DFT results

When a free-standing 2D crystal of ordered AlTe₀.₅Se₀.₁₂₅S₀.₃₇₅ is calculated with DFT-PBEsol (remark: doubtful: the cell and its end members may not have kept one structure), the mixing energy relative to isostructural Al₂TeSe and Al₂TeS sheets is -0.609 meV per atom.
We ran LAK on a free-standing 2D crystal of Al₆Te₃SeS₂ (remark: doubtful: it includes the strain energy of another functional's geometry) and found that its mixing energy relative to isostructural Al₂TeSe and Al₂TeS sheets is -2.108 meV per atom.